Computed values

A Cd substitutional on Ga paired with a Mg substitutional on Ga in α-GaN (charge -1, spin 1/2, about Cs symmetry, nucleus: Cd with 4 N at 2.14 to 2.25 Å, part of the defect, 2.25 Å from the atom with the most spin) was studied in HSE (remark: the isotropic part lacks core polarization), where its A_iso(¹¹¹Cd) equals 388 MHz and its ¹¹¹Cd dipolar hyperfine constant A_dip (A∥ = A_iso + 2A_dip) equals -51.9 MHz.